Calculated properties

Zn5Au (space group #189), (10-10)-oriented surface, film thickness 8.2 Å
functional: PET-OMat-S (machine-learned potential)
specific surface energy: 0.73 J/m^2

GaCuSr2O3S (space group #129), (100)-oriented surface, film thickness 7.7 Å
functional: HSE12
remark: doubtful: it includes the strain energy of another functional's geometry
specific surface energy: 0.92 J/m^2